{"formula": "cubic TaC", "sg": "Fm-3m", "case": "Fe diffusion via vacancies, on the C sublattice, in a pair with one C vacancy", "xc": "r2SCAN meta-GGA", "net Bader charge of the Fe atom in the transition state [e]": -1.05, "local magnetic moment on Fe in the transition state [Bohr magnetons]": 0, "transition-state relaxation volume [Å3]": 11.2, "nearest iron-carbon distance at the transition state [Å]": 1.93, "nearest iron-tantalum distance at the transition state [Å]": 2.30}
{"formula": "tetragonal MoSi2", "sg": "I4/mmm", "case": "Fe diffusion via vacancies, on the Mo sublattice, in a pair with one Mo vacancy", "xc": "r2SCAN meta-GGA", "net Bader charge of the Fe atom in the transition state [e]": -0.04, "local magnetic moment on Fe in the transition state [Bohr magnetons]": 1.46, "transition-state relaxation volume [Å3]": 3.6, "nearest iron-silicon distance at the transition state [Å]": 2.46, "nearest iron-molybdenum distance at the transition state [Å]": 3.09}
{"formula": "W2C", "sg": "P-31m", "case": "Fe migration by the vacancy mechanism, on W's site, paired with a vacancy of W", "xc": "r2SCAN meta-GGA", "iron Bader net charge in the minimum-energy state [e]": 0.66, "Fe magnetic moment in the lowest-energy configuration [Bohr magnetons]": 2.50, "relaxation volume in the lowest-energy state [Å3]": -6.8, "shortest Fe-C distance in the lowest-energy state [Å]": 1.99}
{"formula": "IrAl", "sg": "Pm-3m", "case": "Fe migration by the vacancy mechanism, on Ir's site, paired with a vacancy of Ir", "xc": "r2SCAN meta-GGA", "net Bader charge of the Fe atom in the transition state [e]": -1.36, "local magnetic moment on Fe in the transition state [Bohr magnetons]": 1.16, "transition-state relaxation volume [Å3]": -1.3, "nearest iron-aluminum distance at the transition state [Å]": 2.24, "nearest iron-iridium distance at the transition state [Å]": 2.91}